DFT results

At the PBE0-D3(BJ)//ωB97X-D3(BJ) level, the gas-phase reaction Ir(CH2CHCH2)(CO)3 + HCOOH → Ir(HCOO)(CO)3 + CH3CHCH2 (remark: the same calculation in ωB97M-V missed its lab check on activation energies) shows an activation enthalpy ΔH‡ at 298 K for the singlet pathway from isolated reactants of 91.7 kJ/mol.

According to PBEsol (partly with r²SCAN force constants) + T-matrix and Boltzmann transport, a substitutional arsenic impurity at the oxygen site in corundum (Al2O3) (defect charge +5, off-center As resembling an interstitial next to a vacancy, scattering by free carriers excluded, mean over crystal directions) (remark: the same calculation in r2SCAN missed its lab check on dopants that give free carriers; the defect's scattering is probably a little low; rough, as an atom is too loosely held to be harmonic) has a defect concentration at which κ_latt(300 K) is 10% below its defect-free value of 7.9e+18 cm⁻³ and a defect concentration at which κ_latt(300 K) is 50% below its defect-free value of 1.1e+20 cm⁻³.

At the HSE06 (partly with r²SCAN force constants) + T-matrix and Boltzmann transport level, a substitutional yttrium impurity at the silicon site in β-Si3N4 (q = -1, n_def = 1 × 10²⁰ cm⁻³, no scattering by free carriers) (remark: the same calculation in r2SCAN missed its lab check on dopants that give free carriers; the defect's scattering is probably a little low; this method makes the pure crystal's conductivity far too high) shows a mean defect-induced phonon scattering rate at 2 THz of 10 ns⁻¹, a mean defect-induced phonon scattering rate at 3 THz of 330 ns⁻¹, a mean defect-induced phonon scattering rate at 4 THz of 440 ns⁻¹, a mean defect-induced phonon scattering rate at 6 THz of 200 ns⁻¹, a mean defect-induced phonon scattering rate at 8 THz of 190 ns⁻¹ and a mean defect-induced phonon scattering rate at 12 THz of 160 ns⁻¹.

At the r2SCAN level, c-Si (Fd-3m) at a substitutional C doping level of 7.7×10²⁰ cm⁻³ (atomic fraction 1.56%) (periodically repeated neutral dopants, lattice constants fixed at the undoped r2SCAN values) shows a mean linear eigenstrain of the cell of -0.622 % and a Δa/a per unit doping concentration of -8.02 Å3.